SevenNet-0 (machine-learned potential) run on RuNiGeSi (space group P21) finished: wavenumber of the lowest-lying optical phonon at the Brillouin zone centre (negative if imaginary) = 78.91 cm^-1
DFT-PBEsol run on HfO8Ti3 (space group I-42m) finished: volume per atom = 10 Å3/atom
LDA (VWN) run on HfN (space group P63/mmc), (10-10) facet, 13.6 Å thin film finished: N(E) within ~0.2 eV of EF = 0.342 states/eV per atom
DFT (LDA) run on Ta4NbC5 (space group I4/mmm) (remark: doubtful: it includes the strain energy of another functional's geometry) finished: formation energy from the elements = -0.7 eV/atom